{"compound": "CsInS₂", "space_group": "No. 15", "method": "r2SCAN+rVV10", "theoretical electronic band gap [eV]": 2.8}
{"compound": "K5AsS4Br2", "space_group": "Amm2", "method": "r2SCAN + SOC", "E_g (r2SCAN+SOC) [eV]": 2.56}
{"compound": "C₉H₄Cl₃IO", "space_group": "No. 2", "method": "r2SCAN+rVV10", "magnitude of the I quadrupole coupling constant [MHz]": 2200, "highest I NQR frequency [MHz]": 660}
{"compound": "Li₂BaCu₂P₂", "space_group": "No. 166", "method": "r²SCAN", "plasma frequency [eV]": 2.24, "rms electron group velocity at E_F [×10⁵ m/s]": 4.65, "ρ_0λ product [×10⁻¹⁶ Ω m²]": 47.2, "minimum plasma frequency [eV]": 1.83, "largest principal value of ω_p [eV]": 2.43, "resistivity × MFP along the best axis [×10⁻¹⁶ Ω m²]": 40.4}
{"compound": "Nd₃EuO₄Cl₄", "space_group": "No. 25", "method": "r²SCAN", "electron effective mass along a [m_e]": 3.0}
{"compound": "Mo3NiB3", "space_group": "Cmcm", "method": "r²SCAN", "absorptive part of the interband relative permittivity at 3 eV": 17, "absorptive part of the interband relative permittivity at 5 eV": 14}
{"compound": "Y₆Ru₅Pd", "space_group": "No. 71", "method": "r²SCAN", "intensity reflection coefficient at 450 nm [%]": 38, "intensity reflection coefficient at 550 nm [%]": 44, "intensity reflection coefficient at 633 nm [%]": 51, "intensity reflection coefficient at 650 nm [%]": 53}
{"compound": "Ca₂Pd₄Ga₅", "space_group": "No. 69", "method": "r²SCAN", "remark": "metallic, and in good metals electrons carry most of the heat", "Pugh ratio (K/G)": 2.34, "longitudinal acoustic velocity [km s⁻¹]": 4.58, "transverse sound velocity [km s⁻¹]": 2.39, "Debye-averaged speed of sound [km s⁻¹]": 2.67, "Debye temp. [K]": 301, "minimum lattice thermal conductivity κ_min [W/(m·K)]": 0.74}
{"compound": "Ag₂InF₆", "space_group": "No. 14", "method": "r²SCAN", "Fermi-level density of states [per eV per atom]": 0.21}
{"compound": "Rb2CoAuO4", "space_group": "Amm2", "method": "r2SCAN+U", "electron effective mass along a [m_e]": 7.4, "electron effective mass along the c axis [m_e]": 9.3, "electron effective mass along the b axis [m_e]": 13}
{"compound": "Sr3Ag2Sn7", "space_group": "P2/m", "method": "r²SCAN", "ratio of absorption cross-section to particle volume for a small sphere suspended in water at wavelengths of 400 to 700 nm [μm²/μm³]": 19, "ratio of absorption cross-section to particle volume for a small sphere suspended in water at wavelengths of 700 to 1350 nm [μm²/μm³]": 4.0}
{"compound": "Ba₂YbReO₆", "space_group": "No. 225", "method": "r²SCAN", "N_5d(E_F) of Ba in states/(eV·Ba atom)": 0.081, "N_5d(E_F) of Yb in states/(eV·Yb atom)": 0.14, "N_4f(E_F) of Yb in states/(eV·Yb atom)": 1.72, "N_5d(E_F) of Re in states/(eV·Re atom)": 1.87, "N_2p(E_F) of O in states/(eV·O atom)": 0.20}
{"compound": "Sr2Ag6ZnGa", "space_group": "C2/m", "method": "r²SCAN", "ratio of absorption cross-section to particle volume for a small sphere suspended in water at wavelengths of 400 to 700 nm [μm²/μm³]": 31, "ratio of absorption cross-section to particle volume for a small sphere suspended in water at wavelengths of 700 to 1350 nm [μm²/μm³]": 4.3}
{"compound": "LiCuAu₂", "space_group": "No. 123", "method": "r²SCAN", "Fermi-level DOS including spin-orbit effects [per eV per atom]": 0.26}
{"compound": "LaPd₄In₂Al", "space_group": "No. 166", "method": "r²SCAN", "mean La Bader volume [Å^3]": 22.9, "mean Pd Bader volume [Å^3]": 21.9, "mean In Bader volume [Å^3]": 18.4, "mean Al Bader volume [Å^3]": 7.7}
{"compound": "magnesium indium sulfide (MgIn₂S₄)", "space_group": "No. 2", "method": "r2SCAN+rVV10", "closest Mg–S contact distance [Å]": 2.41, "closest In–S contact distance [Å]": 2.43}